orthorhombic Sc2 Se3 (space group Immm), -0.5% uniaxial strain along [010] by PET-OMat-S (machine-learned potential) => E_strained − E_unstrained 0.251 meV atom⁻¹, stress along the uniaxial loading direction (positive for tension) -0.655 GPa
tetragonal Au2 In1 Pd1 (space group P4/mmm) by PET-OMat-S (machine-learned potential) => c44 33.81 GPa, VRH Poisson's ratio 0.402, isotropic aggregate V_P 3.329 km s⁻¹, speed of sound (shear waves, polycrystal) 1.349 km s⁻¹, Θ_D (elastic) 173.6 K
hexagonal ordered W0.75Mo0.25Se2 (space group P-6m2) by PBE0 => calculated bandgap energy 2.1 eV
Hf2InN (space group P63/mmc), +2% biaxial strain in the (11-20) plane by hybrid DFT (HSE06) => density of states within about 0.2 eV of the Fermi energy 0.309 states/eV per atom, E_strained − E_unstrained 12.59 meV atom⁻¹, average in-plane stress (σ_xx + σ_yy)/2 (tensile > 0) 5.971 GPa
orthorhombic As1 Be2 N3 (space group Cmc2_1) by DFT (PBEsol) => bulk modulus K 198 GPa
tetragonal Bi1 F5 Na2 O1 (space group I4mm) by PBE0 => lowest zone-center optical phonon frequency (negative if imaginary) -95.88 cm^-1
rhombohedral ordered In0.6Ga0.4As0.2Sb0.8 (space group R3m), -1.5% uniaxial strain along [0001] by SOGGA => cell volume per atom 30 Å³ per atom
tetragonal Ba2 Nb1 O6 Sn1 (space group P4/mmm) by DFT (r2SCAN) => c33 233.2 GPa, c44 82.46 GPa, VRH Poisson's ratio 0.172, isotropic aggregate V_P 5.643 km s⁻¹, speed of sound (shear waves, polycrystal) 3.553 km s⁻¹, Θ_D (elastic) 480.5 K